Calculated properties

Ta-Au compound TaAu2 (space group P6/mmm), (30-31) slab
functional: r2SCAN+rVV10
WF: 4.82 eV

Li2Sr3Ge3 (space group Cmcm), (112) surface
functional: r2SCAN+rVV10
WF: 2.41 eV

Os-Ti-Al compound Os2TiAl (space group P4/mmm), (2 1 1) slab
functional: DFT-r2SCAN
WF: 4.45 eV

Hf-Ta-Ni compound HfTaNi (space group P4/mbm), (1 1 2) slab, spin-paired calculation
functional: DFT-r2SCAN
WF: 4.04 eV

barium manganese gallium arsenide Ba2Mn3GaAs4 (space group C222), (0 1 0) slab
functional: DFT-r2SCAN
WF: 1.77 eV

niobium gallium carbide Nb3GaC (space group Cmcm), (1 3 0) slab
functional: DFT-r2SCAN
WF: 4.39 eV

La-Pd-Cd compound LaPd2Cd3 (space group P6/mmm), (11-21) slab
functional: DFT-PBEsol
WF: 3.70 eV

titanium tin oxide Ti3SnO (space group Cmcm), (1 3 0) slab
functional: DFT-r2SCAN
WF: 3.93 eV

niobium silicide Nb5Si3 (space group I4/mcm), (1 1 1) slab
functional: DFT-r2SCAN
WF: 4.10 eV

titanium germanide TiGe2 (space group P6222), (11-21) slab
functional: DFT-r2SCAN
WF: 4.20 eV

tungsten boride W2B3 (space group R-3m), (10-17) slab
functional: r2SCAN+rVV10
WF: 4.51 eV

Pt-Ga compound Pt7Ga (space group Fm-3m), (1 1 0) slab
functional: DFT-r2SCAN
WF: 5.17 eV

Ba-Ir compound Ba3Ir (space group Cmcm), (0 1 0) slab
functional: r2SCAN+rVV10
WF: 2.66 eV

BaSrOs2Ir2B4 (space group P-4m2), (0 0 1) slab
functional: DFT-r2SCAN
WF: 1.94 eV

Mg-Rh-Al compound Mg3Rh4Al (space group I41/amd), (1 1 0) slab
functional: DFT-r2SCAN
WF: 4.39 eV

sodium silver selenide NaAgSe2 (space group C2/m), (1 1 1) slab
functional: r2SCAN+rVV10
WF: 4.86 eV

Tl-Bi compound TlBi (space group Pm-3m), (3 1 0) slab
functional: DFT-r2SCAN
WF: 3.81 eV

A15 Mo3Ir, (1 0 0) slab
functional: DFT-r2SCAN
WF: 4.50 eV

Tc (space group P63/mmc), (10-11) slab
functional: DFT-r2SCAN
WF: 4.54 eV

TiNiPt2 (space group P4/mmm), (111) surface, no spin
functional: DFT-r2SCAN
WF: 5.15 eV

lead tungsten rhenium oxide PbW2Re2O12 (space group Fmmm), (1 0 0) slab
functional: DFT-r2SCAN
WF: 5.33 eV

Sr-Ag-Au compound SrAg4Au (space group P-6m2), (11-20) slab
functional: DFT-PBEsol
WF: 3.89 eV

PaFeSb (space group F-43m), (110) surface
functional: DFT-r2SCAN
WF: 3.70 eV

tantalum tungsten boride Ta3W4B2 (space group Cmmm), (1 1 0) slab
functional: DFT-r2SCAN
WF: 3.98 eV

Sc6SiN4 (space group I4/mmm), (1 1 2) slab
functional: DFT-PBEsol
WF: 2.98 eV

Ta-Nb compound Ta5Nb2 (space group P6/mmm), (20-21) slab
functional: DFT-r2SCAN
WF: 4.07 eV

Zr-Nb compound ZrNb7 (space group R-3m), (01-12) slab, terminated at a different atomic plane
functional: DFT-r2SCAN
WF: 4.46 eV

NiAs-type BeTe, (11-20) slab
functional: r2SCAN+rVV10
WF: 5.73 eV

RbSn2P2 (space group R-3m), (01-15) surface
functional: DFT-r2SCAN
WF: 3.82 eV

V2CH (space group P-3m1), (0001) slab
functional: DFT-r2SCAN
WF: 4.72 eV

dysprosium aluminum boride DyAlB4 (space group Pbam), (0 4 1) slab
functional: DFT-r2SCAN
WF: 3.96 eV

titanium molybdenum carbide Ti3Mo4C7 (space group R-3m), (01-18) slab
functional: DFT-r2SCAN
WF: 4.00 eV